Calculated properties

[PET-OMat-S (machine-learned potential)] InSb3Al4N8 in R3m, #160: lowest optical phonon at the zone centre (negative if imaginary) = -32.33 cm⁻¹
[GGA-PBEsol] BaRu2SiP in I4mm: lowest optical phonon at the zone centre (negative if imaginary) = 100.3 cm⁻¹
[PET-OMat-S (machine-learned potential)] PtPd3Ge2 in P-6m2: lowest optical phonon at the zone centre (negative if imaginary) = -77.24 cm⁻¹
[PET-OMat-S (machine-learned potential)] SrMgSi4 in P6/mmm, #191: lowest optical phonon at the zone centre (negative if imaginary) = 102.1 cm⁻¹
[GGA-PBEsol] Ir2BC3 in Fmm2, #42 (remark: doubtful): lowest optical phonon at the zone centre (negative if imaginary) = 61.90 cm⁻¹
[rigid-ion Morse (force field)] Li2SnO3 in Cmc2_1, #36 (remark: doubtful: it relaxed to a cell whose proportions differ from the given one's by over 8%): lowest optical phonon at the zone centre (negative if imaginary) = 46.50 cm⁻¹
[MACE-MPA-0 (machine-learned potential)] SrCa4O5 in C2/m, #12: lowest optical phonon at the zone centre (negative if imaginary) = 127.8 cm⁻¹
[HSE06] Sc2TaFe in Imm2: lowest optical phonon at the zone centre (negative if imaginary) = 115.7 cm⁻¹
[PET-OMat-S (machine-learned potential)] Cd3ZnSeTe3 in P3m1, #156: lowest optical phonon at the zone centre (negative if imaginary) = 25.30 cm⁻¹
[rVV10] C6H5N3OS in P2_1, #4, external pressure of 4 GPa: lowest optical phonon at the zone centre (negative if imaginary) = 38.10 cm⁻¹
[PET-OMAD-S (machine-learned potential)] Nb4Al3 in P6/mmm: lowest optical phonon at the zone centre (negative if imaginary) = 118.6 cm⁻¹
[r²SCAN+D3(BJ)] NaC9H7O7 in P-1, -1.5% uniaxial strain along [001]: lowest optical phonon at the zone centre (negative if imaginary) = 56.55 cm⁻¹, mean electronic relative permittivity = 2.680, long-wavelength refractive index (mean over directions) = 1.637